the rubidium scandium gallium chloride RbScGa2Cl6 (R3, rhombohedral) was studied in r2SCAN+rVV10, where its mean Bader effective charge Q_B of Rb equals 0.87 e, its mean Bader effective charge Q_B of Sc equals 2.01 e, its mean Bader effective charge Q_B of Ga equals 0.76 e and its mean Bader effective charge Q_B of Cl equals -0.73 e.